First-principles data

hybrid DFT (HSE06) gives a Ga vacancy with added H near the interface of Al$_{2}$O$_{3}$ on As-terminated In$_{0.5}$Ga$_{0.5}$As(001) (top interface Al$_{2}$O$_{3}$/In$_{0.5}$Ga$_{0.5}$As(001) with As termination, no. 1, 5.4 Å on the In$_{0.5}$Ga$_{0.5}$As side) (remark: one site in one model; a metastable level; includes a wider rearrangement of the stack; this method missed its lab check) an ε(+2/+1) − E$_{VBM}$, In$_{0.5}$Ga$_{0.5}$As of 0.19 eV, an ε(+1/0) − E$_{VBM}$, In$_{0.5}$Ga$_{0.5}$As of 0.13 eV and an ε(0/-1) − E$_{VBM}$, In$_{0.5}$Ga$_{0.5}$As of 0.30 eV. HISS gives As_Ga point defect near the interface of a coherent In$_{0.5}$Ga$_{0.5}$As epilayer on InP(001) (5.2 Å deep in In$_{0.5}$Ga$_{0.5}$As, measured from interface 1, 4-fold coordinated by As) (remark: one site in one model; the same calculation in HSE06 missed its lab check) an ε(+2/+1) − E$_{VBM}$, In$_{0.5}$Ga$_{0.5}$As of 0.34 eV and an ε(+1/0) − E$_{VBM}$, In$_{0.5}$Ga$_{0.5}$As of 0.66 eV.